monoclinic PPa4SSe2 (P2/m, no. 10) / HSE / max abs(m) in Pa atomic spheres: 0.87 Bohr magnetons
LaZnFeTiO6 (Pc) / HSE / max abs(m) in Fe atomic spheres: 3.86 Bohr magnetons / max abs(m) in O atomic spheres: 0.17 Bohr magnetons